Calculated properties

[HSE06-D3(BJ)//r²SCAN+rVV10] fluorinated α-Al2O3(0001), with 15.3 F per nm², reaction Al* + 3 F* + 2 SiH4(g) → Al vacancy + AlH2F(g) + 2 SiH3F(g) at a top Al atom (originally bonded to 3 O and 3 F), 1.37 nm² cell (remark: r2SCAN+rVV10 missed its lab check on which materials etch): net reaction energy per atom removed = 5.72 eV
[r²SCAN+rVV10] chlorinated m-HfO2(-111) with 9.2 Cl/nm², reaction Hf* + 4 Cl* + 3 Hhfac(g) → Hf vacancy + HfCl(hfac)3(g) + 3 HCl(g) at a top Hf atom (originally bonded to 4 O and 3 Cl), 1.31 nm² slab cell (remark: this method missed its lab check on which materials etch; includes the strain of a crowded layer; may include a rearrangement of the surface): net reaction energy per atom removed = 0.45 eV
[r²SCAN+rVV10] crystalline ZrF4 (space group C2/c), etch reaction ZrF4(s) + 4 C2H6(g) → Zr(C2H5)4(g) + 4 HF(g): net reaction energy per atom removed = 12.89 eV
[r²SCAN+rVV10] α-AlF3 (11-20) surface, reaction Al* + 3 F* + pyridine(g) → Al vacancy + AlF3(py)(g) (py = pyridine) at a top Al atom (originally bonded to 5 F), 1.39 nm² slab cell (remark: not checked against measurements): net reaction energy per atom removed = 2.27 eV
[r²SCAN+rVV10] β-ZrF4(-111) surface, reaction Zr* + 4 F* + 2 CH4(g) → Zr vacancy + ZrF2(CH3)2(g) + 2 HF(g) at a top Zr atom (originally bonded to 6 F), 1.80 nm² slab cell (remark: this method missed its lab check on which materials etch): net reaction energy per atom removed = 7.62 eV